First-principles data

compound	symmetry	system	functional	result
Cd<sub>3</sub>S<sub>4</sub>Se<sub>4</sub>Zn<sub>5</sub>	#156	at 2 GPa	HSE06	theoretical minimum direct band gap 1.819 eV; hole eff. mass (directional harmonic avg.) 0.444 m_e
Cd<sub>3</sub>Pb<sub>3</sub>S<sub>2</sub>Se<sub>4</sub>	#164	-	PBEsol	bulk modulus B 65 GPa